DFT results

HSE06 run on wurtzite GaN, Mg-Mn pair (MgGa–MnGa), most stable configuration of each charge state (remark: not checked against measurements) finished: CTL (0/-1) referenced to the valence band edge, cell volume changed hydrostatically by -1.5% = 1.391 eV, CTL (0/-1) referenced to the valence band edge, cell volume changed hydrostatically by +1.5% = 1.304 eV, CTL (0/-1) referenced to the valence band edge, -2% in-plane biaxial strain on (001) = 1.322 eV, CTL (0/-1) referenced to the valence band edge, +2% in-plane biaxial strain on (001) = 1.151 eV, CTL (0/-1) from the valence band edge at -1% strain, [100] uniaxial loading, most favourable orientation = 1.333 eV, CTL (0/-1) from the valence band edge at +1% strain, [100] uniaxial loading, most favourable orientation = 1.328 eV
HSE06 run on monoclinic HfO₂ [P2₁/c], Lu-Ta pair (LuHf–TaHf), most stable configuration of each charge state (remark: the supercell may bias an open shell's anisotropy; its two charges lie on unlike sites or axes; not checked against measurements) finished: CTL (0/-1) referenced to the valence band edge, cell volume changed hydrostatically by -1.5% = 4.839 eV, CTL (0/-1) referenced to the valence band edge, cell volume changed hydrostatically by +1.5% = 4.754 eV, CTL (0/-1) referenced to the valence band edge, -2% in-plane biaxial strain on (001) = 4.943 eV, CTL (0/-1) referenced to the valence band edge, +2% in-plane biaxial strain on (001) = 4.675 eV, (0/-1) charge transition level above the VBM at -1% strain under uniaxial stress along [100] = 4.841 eV, (0/-1) charge transition level above the VBM at +1% strain under uniaxial stress along [100] = 4.733 eV
HSE06 run on 4H-SiC, defect pair of an As-for-Si substitution and a vanadium-for-Si substitution, most stable configuration of each charge state (remark: the pair may not be bound; not checked against measurements) finished: CTL (+2/+1) referenced to the valence band edge, cell volume changed hydrostatically by -1.5% = 0.608 eV, CTL (+2/+1) referenced to the valence band edge, cell volume changed hydrostatically by +1.5% = 0.538 eV, CTL (+2/+1) referenced to the valence band edge, -2% in-plane biaxial strain on (001) = 0.591 eV, CTL (+2/+1) referenced to the valence band edge, +2% in-plane biaxial strain on (001) = 0.393 eV, CTL (+2/+1) from the valence band edge at -1% strain, [100] uniaxial loading, most favourable orientation = 0.513 eV, CTL (+2/+1) from the valence band edge at +1% strain, [100] uniaxial loading, most favourable orientation = 0.508 eV
HSE06 run on monoclinic ZrO₂ [P2₁/c], Ca-H pair (Ca_Zr–Hᵢ), most stable configuration of each charge state (remark: the pair may not be bound; not checked against measurements) finished: CTL (-1/-3) referenced to the valence band edge, cell volume changed hydrostatically by -1.5% = 4.540 eV, CTL (-1/-3) referenced to the valence band edge, cell volume changed hydrostatically by +1.5% = 4.475 eV, CTL (-1/-3) referenced to the valence band edge, +2% in-plane biaxial strain on (001) = 4.408 eV, (-1/-3) charge transition level above the VBM at -1% strain under uniaxial stress along [100] = 4.532 eV, (-1/-3) charge transition level above the VBM at +1% strain under uniaxial stress along [100] = 4.462 eV
HSE06 run on zinc-blende GaAs, As-Mg pair (AsGa–MgGa), most stable configuration of each charge state finished: CTL (+1/0) referenced to the valence band edge, cell volume changed hydrostatically by -1.5% = 0.729 eV, CTL (+1/0) referenced to the valence band edge, cell volume changed hydrostatically by +1.5% = 0.693 eV, charge transition level ε(+1/0) relative to the VBM at -2% biaxial strain in the (001) plane, most favorable defect orientation = 0.653 eV, charge transition level ε(+1/0) relative to the VBM at +2% biaxial strain in the (001) plane, most favorable defect orientation = 0.547 eV, CTL (+1/0) from the valence band edge at -1% strain, [110] uniaxial loading, most favourable orientation = 0.648 eV, CTL (+1/0) from the valence band edge at +1% strain, [110] uniaxial loading, most favourable orientation = 0.657 eV
HSE06 run on wurtzite ZnO [P63mc], Ag on Zn's site next to Si on Zn's site, in its lowest form at each charge (remark: not checked against measurements) finished: CTL (+2/+1) referenced to the valence band edge, cell volume changed hydrostatically by -1.5% = 0.421 eV, CTL (+2/+1) referenced to the valence band edge, cell volume changed hydrostatically by +1.5% = 0.447 eV, CTL (+2/+1) referenced to the valence band edge, -2% in-plane biaxial strain on (001) = 0.258 eV, CTL (+2/+1) referenced to the valence band edge, +2% in-plane biaxial strain on (001) = 0.594 eV, CTL (+2/+1) from the valence band edge at -1% strain, [100] uniaxial loading, most favourable orientation = 0.406 eV, CTL (+2/+1) from the valence band edge at +1% strain, [100] uniaxial loading, most favourable orientation = 0.442 eV
HSE06 run on rutile SnO2 [P42/mnm], Ga on Sn's site next to In on Sn's site, in its lowest form at each charge (remark: the pair may not be bound; the supercell may bias an open shell's anisotropy; not checked against measurements) finished: CTL (-1/-2) referenced to the valence band edge, cell volume changed hydrostatically by -1.5% = 1.348 eV, CTL (-1/-2) referenced to the valence band edge, cell volume changed hydrostatically by +1.5% = 1.343 eV, CTL (-1/-2) referenced to the valence band edge, -2% in-plane biaxial strain on (001) = 1.343 eV, CTL (-1/-2) referenced to the valence band edge, +2% in-plane biaxial strain on (001) = 1.345 eV, (-1/-2) charge transition level above the VBM at -1% strain under uniaxial stress along [100] = 1.348 eV, (-1/-2) charge transition level above the VBM at +1% strain under uniaxial stress along [100] = 1.349 eV